gaseous RhI, name: rhodium monoiodide by ωB97M-V without VV10//ωB97X-D3(BJ) → total dipole moment 5.28 D
isolated neutral C–Cu diatomic system, lowest electronic state found, positive if the Cu end is positive by scalar-relativistic r2SCAN → permanent dipole moment (PDM) at R = 0.4 Å -1.65 D, permanent dipole moment (PDM) at R = 0.45 Å -1.10 D, permanent dipole moment (PDM) at R = 0.5 Å 0.04 D, permanent dipole moment (PDM) at R = 0.6 Å -0.21 D, permanent dipole moment (PDM) at R = 0.7 Å -0.32 D, permanent dipole moment (PDM) at R = 0.8 Å -0.17 D
gaseous Ta(vinyl)Cl4 by PBE0-D3(BJ) → permanent dipole moment 1.77 D, ε_HOMO -8.55 eV, calculated HOMO–LUMO gap 5.20 eV, E_ZPVE 123.5 kJ/mol, standard molar entropy at 298 K 445 J/(mol K), harmonic IR peak position of the most intense band 367 cm^-1
isolated neutral Li–Cr diatomic system, lowest electronic state found, positive if the Cr end is positive by scalar-relativistic r2SCAN → permanent dipole moment (PDM) at R = 0.7 Å 2.77 D, permanent dipole moment (PDM) at R = 0.8 Å 2.60 D, permanent dipole moment (PDM) at R = 0.9 Å 2.26 D, permanent dipole moment (PDM) at R = 1 Å 1.81 D, permanent dipole moment (PDM) at R = 1.1 Å 1.25 D, permanent dipole moment (PDM) at R = 1.2 Å -1.29 D
gaseous doublet CoH2Cl2 by ωB97X-D3(BJ) (remark: a species has a lower, rearranged form; a species is a high-lying doublet, not what would really form) → permanent dipole moment 0.23 D
gaseous Hf(OC6H5)(N(CH3)2)2Cp by ωB97X-D3(BJ) → permanent dipole moment 1.77 D
gaseous Ga(NEt2)3 by PBE0-D3(BJ) → permanent dipole moment 0.36 D, ε_HOMO -5.63 eV, calculated HOMO–LUMO gap 5.41 eV, E_ZPVE 1093.7 kJ/mol, standard molar entropy at 298 K 658 J/(mol K), harmonic IR peak position of the most intense band 2950 cm^-1
gaseous ZnHPh by PBE0-D3(BJ) → permanent dipole moment 0.50 D, ε_HOMO -7.24 eV, calculated HOMO–LUMO gap 6.34 eV, E_ZPVE 254.2 kJ/mol, standard molar entropy at 298 K 337 J/(mol K), harmonic IR peak position of the most intense band 1957 cm^-1